According to DFT-r2SCAN, rhombohedral YSc(BO3)2 (R-3) has a formation energy of -3.31 eV per atom.
According to r²SCAN+rVV10, tetragonal La3Ni2B2N3 (I4/mmm) has a formation energy of -1.19 eV per atom.
According to DFT-r2SCAN, cubic ThRu (Pm-3m) has a volume of 22.4 Å³ per atom.
At the DFT-r2SCAN level, tetragonal SrYGe (I4/mmm) shows a density of 4.54 g/cm³, an energy above competing phases of 74 meV/atom, a cohesive energy of 3.94 eV/atom and a states at Fermi level of 0.26 per eV per atom.
According to DFT-PBEsol, monoclinic In7HfV7O28(CO4) (Cm) has a shear modulus of 44 GPa and a Young's modulus of 113 GPa.
According to DFT-r2SCAN, hexagonal Hf6In3C4 (P-6m2) has a bulk modulus of 145 GPa.
According to PET-OMat, by classical dynamics, cubic CoNiBeSi (F-43m) (temperature: 1600) has a mean linear thermal expansion from 300 K to 1600 K in dynamics under a universal potential of 15.1 10⁻⁶/K.
At the DFT-r2SCAN level, Mo4NiPt3 (Pmmn) (remark: the magnetic order is undecided) shows a largest atomic moment of 0.22 μB, a magnetisation of 0.00 T, a size of the spin polarisation at Fermi level of 0.00 % and a lead of parallel spins over the best other order of -1 meV per magnetic atom.
According to DFT-r2SCAN, orthorhombic Tl2Ba21F48 (Cmmm) has a volume of 19.5 Å³ per atom.
According to DFT-r2SCAN, rhombohedral Ni5Pt3(0001) (R-3m) (slab: large) has an adsorption energy of F by r2SCAN of 0.54 eV.
According to DFT-r2SCAN, tetragonal CaCoNiSi2(103) (I-4m2) has a surface energy of 1.36 J/m².
According to DFT-r2SCAN, trigonal GaSiCN (P3m1) has an energy above competing phases of 96 meV/atom.